[r²SCAN] Cr2Ti2C3 (C2/m) (remark: doubtful: the cells may be in different spin or electronic states, so their differences needn't come from the stated change): density of states within about 0.2 eV of the Fermi level = 0.646 states/eV per atom
[PBEsol+SOC] NpSi (Cmcm): density of states within about 0.2 eV of the Fermi level = 2.055 states/eV per atom